Calculated properties

formula  space group  case  method  result
CrBiO<sub>4</sub>  Cmcm  -  DFT-PBE  theoretical density 6.809 g cm⁻³; mean nearest-neighbour distance 1.916 Å; a 5.279 Å; b-axis lattice constant 10.26 Å; c 5.853 Å; mean distance between the bismuth site and the 4 closest atoms 2.271 Å
CdZn<sub>3</sub>Se<sub>4</sub>  P-43m  (001) in-plane biaxial strain of -0.8%  DFT-PBEsol  theoretical density 5.486 g cm⁻³; mean nearest-neighbour distance 2.468 Å; shortest Cd–X distance (X in the first shell) 2.599 Å; longest Cd bond length in the first coordination shell 2.599 Å; strain perpendicular to the (001) plane 1.019 %
Zn<sub>5</sub>Se<sub>4</sub>Te  Imm2  -  DFT-PBEsol  theoretical density 5.455 g cm⁻³; mean nearest-neighbour distance 2.458 Å; a 4.053 Å; b-axis lattice constant 20.26 Å; c 5.712 Å; mean distance between the zinc site and the 4 closest atoms 2.481 Å
SrMg<sub>2</sub>  Cmcm  -  DFT-PBE  theoretical density 2.347 g cm⁻³; mean nearest-neighbour distance 3.267 Å; a 12.20 Å; b-axis lattice constant 5.837 Å; c 5.416 Å; shortest Mg nearest-neighbor distance 3.144 Å